Simulation summary

- Ga3AlO6 (Pna2_1, No. 33): r2SCAN shear modulus of elasticity 84 GPa, E-modulus 222 GPa
- LiMnP3O9 (P-6c2, No. 188): r2SCAN+U formation energy per atom -2.42 eV per atom
- Pb35Bi2Ti11O72 (Pm, No. 6): r2SCAN+rVV10 formation energy per atom -1.70 eV per atom
- BaSrO2 (P4/mmm): r2SCAN density 5.51 g/cm3, energy above the lowest-energy combination of other phases 52 meV/atom, cohesive energy Ec 5.19 eV per atom
- NaBeN (P2_13, No. 198): r2SCAN calculated direct gap Eg^dir 2.79 eV
- SiB2O5 (P2_12_12_1, No. 19): r2SCAN net magnetic moment μ 0.00 μB per atom
- BiInS3 (P2_1/m, No. 11), (100) slab: r2SCAN+rVV10 ionization potential 6.27 eV
- Sr15LaAcHf15O48 (P1, No. 1): r2SCAN0 calculated band gap 6.76 eV
- Lu6Y6Ni2CuGa3Ge6 (Pm, No. 6): r2SCAN shear modulus of elasticity 46 GPa, E-modulus 115 GPa
- Hf16Ti7IrO47F (Amm2, No. 38): r2SCANh average volume per atom 11.8 Å3/atom
- TeS (P3_121, No. 152), (01-11) slab: r2SCAN+rVV10 surface energy σ 0.26 J m⁻²
- Zr2TlB3 (P-3m1, No. 164): r2SCAN largest site-resolved magnetic moment 0.11 μ_B, spontaneous magnetization 0.05 T, magnitude of the spin polarisation P at the Fermi energy 24 %, ferromagnetic stabilization energy relative to the lowest competing magnetic order 7 meV per magnetic atom
- cubic CuIr2S4, (100) slab: learned potential, on a structure that it relaxed and DFT didn't E_ads(H) from an ML potential on its own relaxed geometry without DFT relaxation -0.44 eV, E_ads(S) from an ML potential on its own relaxed geometry without DFT relaxation 0.02 eV, adsorption energy of CO predicted by a machine-learned interatomic potential on its own optimized structure, with no DFT optimization -1.62 eV
- Ti2TaMoC4 (P6_3/mmc, No. 194), (10-10) slab: r2SCAN work function φ 3.78 eV
- KNiVO4 (R-3, No. 148): r2SCAN+U largest site-resolved magnetic moment 1.68 μ_B, spontaneous magnetization 0.00 T, ferromagnetic stabilization energy relative to the lowest competing magnetic order -25 meV per magnetic atom
- ZnIn6Al2SnN10 (P1, No. 1): r2SCAN energy above the lowest-energy combination of other phases 24 meV/atom, cohesive energy Ec 4.09 eV per atom
- FePd (iron palladium) (P4/mmm, No. 123), (110) slab: r2SCAN work function φ 4.73 eV
- MnRh2Al4 (R-3m, No. 166): r2SCAN formation energy per atom -0.81 eV per atom
- HfPt6Sn (P4/mmm): r2SCAN net magnetic moment μ 0.00 μB per atom
- Zr2Ta4Al7 (R-3m, No. 166): r2SCAN density 8.25 g/cm3, energy above the lowest-energy combination of other phases 23 meV/atom, cohesive energy Ec 5.68 eV per atom, N(EF) 0.59 per eV per atom
- Fe2CoPt (P4/mmm): r2SCAN net magnetic moment μ 0.00 μB per atom
- Ba3ScRhAsO4 (P4/nmm, No. 129), (001) slab: r2SCAN+rVV10 surface energy σ 0.61 J m⁻²
- YCu3I6 (P-31c, No. 163): r2SCAN+U ΔSCF, scaled to measurement est. first 4f-to-5d transition energy of Ce(III) in absorption 2.84 eV
- LiWIn26P26 (F-43m, No. 216): r2SCAN density 4.73 g/cm3, energy above the lowest-energy combination of other phases 161 meV/atom, cohesive energy Ec 3.18 eV per atom